Computed values

gas-phase DEA channel ZnH(CH=CH2) + e⁻ → ZnH⁻ + C₂H₃ by ωB97M-V//ωB97X-D3(BJ) (remark: not checked against measurements) → thermochemical threshold energy at 0 K 2.64 eV
gas-phase reaction ZrCp2(OiPr)2 → ZrCp2(OiPr) + OiPr by a collision-limit estimate on PBE0-D3(BJ) (remark: not checked against measurements) → log10 of an upper bound on the high-pressure rate constant in s⁻¹ (200 °C) -21.4, log10 of an upper bound on the high-pressure rate constant in s⁻¹ (300 °C) -14.0, log10 of an upper bound on the high-pressure rate constant in s⁻¹ (400 °C) -8.8
ferroelectric orthorhombic HfO₂, tantalum replacing hafnium (TaHf), net magnetization 0 μB (q = +1), 1 μB (q = 0) by DFT-HSE06 (remark: such barriers missed their lab check, and real ones can be far lower) → Marcus capture barrier (electron capture at charge +1) 0.07 eV
amorphous-phase Ga₂O₃, O atom (bonded to 3 Ga; 3.10 Å from the defect) at an O vacancy holding two H (charge +2; as one H on metal and a hydroxyl; the missing O was bonded to 4 Ga; nearest metals Ga at 1.8 Å, Ga at 2.1 Å, Ga at 2.2 Å, Ga at 2.4 Å and Ga at 3.3 Å) by DFT-r2SCAN (remark: not checked against measurements; a learned potential made the glass; without the cell's charged background, about 0.2 eV higher per unit of positive charge; with the core hole its sign may differ) → initial-state O 1s binding-energy shift (relative to its element's mean in the defect-free film) 0.35 eV, initial-state O 1s binding-energy shift (relative to the same atom without the defect) 0.10 eV